{"formula": "W", "sg": "Im-3m", "case": "Ce substituting for W, 1 in 32", "xc": "hybrid DFT (HSE06)", "energy of substitution [eV]": 2.9}
{"formula": "La4Si5Zn3", "sg": "P-6m2", "case": "Hg-for-Zn substitution (Hg_Zn) (site 2 of 2), 1 out of 9", "xc": "MS0", "remark": "doubtful: it includes the strain energy of another functional's geometry", "energy of substitution [eV]": 0.0}
{"formula": "Br2Cl2CuRb2", "sg": "P2_1/c", "case": "Ag-for-Cu substitution (Ag_Cu), 1 out of 4", "xc": "PBEsol+D3(BJ)", "remark": "doubtful: it includes the strain energy of another functional's geometry", "energy of substitution [eV]": 0.1}
{"formula": "CaRuZn", "sg": "C2/m", "case": "Zr-for-Ca substitution (Zr_Ca), 1 out of 12", "xc": "MACE-MPA-0 (machine-learned potential)", "energy of substitution [eV]": -0.4}
{"formula": "Pt3Al", "sg": "P4/mbm", "case": "Sn substituting for Al, 1 in 8", "xc": "AM05", "remark": "doubtful: it includes the strain energy of another functional's geometry", "energy of substitution [eV]": 1.5}
{"formula": "CuGa2LaPt4", "sg": "R-3m", "case": "Si-for-Ga substitution (Si_Ga), 1 out of 8", "xc": "DFT (LDA)", "remark": "doubtful: it includes the strain energy of another functional's geometry", "energy of substitution [eV]": -0.3}
{"formula": "GaIn5S3Se3", "sg": "P3m1", "case": "Si-for-Ga substitution (Si_Ga), 1 out of 4", "xc": "rVV10", "remark": "doubtful", "energy of substitution [eV]": 1.6}
{"formula": "N4Sc4Ti", "sg": "I4/m", "case": "Zr-for-Sc substitution (Zr_Sc), 1 out of 16", "xc": "DFT (r2SCAN)", "energy of substitution [eV]": 0.4}
{"formula": "Pd7Sb2Sn", "sg": "Fmmm", "case": "Cd-for-Sb substitution (Cd_Sb), 1 out of 6", "xc": "PET-OMat-S (machine-learned potential)", "energy of substitution [eV]": 0.6}
{"formula": "Sc4Si3", "sg": "I-43d", "case": "C-for-Si substitution (C_Si), 1 out of 12", "xc": "DFT (r2SCAN)", "energy of substitution [eV]": 1.5}
{"formula": "Hf2NbSi8Ti", "sg": "Pm", "case": "Ta-for-Hf substitution (Ta_Hf) (site 1 of 2), 1 out of 4", "xc": "MACE-MPA-0 (machine-learned potential)", "energy of substitution [eV]": 0.6}
{"formula": "geikielite (MgO3Ti)", "sg": "R-3", "case": "Sr-for-Mg substitution (Sr_Mg), 1 out of 14", "xc": "mBEEF", "remark": "doubtful: it includes the strain energy of another functional's geometry", "energy of substitution [eV]": 0.9}
{"formula": "Mg2Pd3Si", "sg": "R-3m", "case": "Ge-for-Si substitution (Ge_Si), 1 out of 4", "xc": "SCAN+rVV10", "remark": "doubtful: it includes the strain energy of another functional's geometry", "energy of substitution [eV]": 0.3}
{"formula": "beta-N4Si3", "sg": "P6_3/m", "case": "Rh-for-Si substitution (Rh_Si), 1 out of 18", "xc": "DFT-PBEsol", "energy of substitution [eV]": 7.2}
{"formula": "WC-type CMo", "case": "Ni-for-Mo substitution (Ni_Mo), 1 out of 18", "xc": "r2SCAN+rVV10", "energy of substitution [eV]": 3.3}
{"formula": "WN2", "sg": "Fd-3m", "case": "Nb substituting for W, 1 in 8", "xc": "DFT (LDA)", "remark": "doubtful: it includes the strain energy of another functional's geometry", "energy of substitution [eV]": 0.3}